Computed values

When indium on the silicon site in Ag2CuSiS4 [I-4] (1 in 4) is calculated with PET-OMat-S (machine-learned potential), the substitution energy is 1.22 eV. We ran MACE-MPA-0 (machine-learned potential) on carbon on the nitrogen site (next to 4 In) in In4GaAlN6 [R3] (1 in 12) and found that its substitution energy is 2.08 eV. When platinum on the nickel site in Cu3Au-type Ni3In (1 in 24) is calculated with optPBE-vdW (remark: doubtful: it includes the strain energy of another functional's geometry), the substitution energy is -0.50 eV. We ran r2SCAN on indium on the magnesium site in Sr3Mg2Cu2As4 [P-3m1] (1 in 8) and found that its substitution energy is 1.83 eV. When gold on the iridium site (next to 8 Ir and 4 Ru) in RuIr3 [P4/mmm] (1 in 24) is calculated with r2SCAN+rVV10, the substitution energy is 1.41 eV. We ran r2SCAN on palladium on the platinum site in PtAg3 [Pm-3m] (1 in 8) and found that its substitution energy is -0.25 eV. When lanthanum on the calcium site in Ca2YCu4Ge4 [C2/m] (1 in 6) is calculated with r2SCAN, the substitution energy is -0.61 eV. When rhenium on the tin site in α-PbO2-type SnO2 (1 in 8) is calculated with HSE06, the substitution energy is 1.17 eV. When Cu substituting for Ag in ScPt2Ag [I4/mmm] (1 in 8) is calculated with PBEsol, the substitution energy is -0.18 eV. We ran HSE06+D3(BJ) on bismuth on the selenium site in Hf2TiS4Se2 [P-3m1] (1 in 8) (remark: doubtful: it includes the strain energy of another functional's geometry) and found that its substitution energy is 2.88 eV. We ran PBEsol on ruthenium on the cobalt site in La5Co2Sn [Fmmm] (1 in 8) and found that its substitution energy is -0.45 eV. When nickel on the copper site in CuHg2InS4 [Pmn2_1] (1 in 4) is calculated with r2SCAN+rVV10, the substitution energy is 0.45 eV.